Simulation summary

* triclinic ZrNbSi₂O₈ (space group P1): DFT-PBE calculated E_g 0.0 eV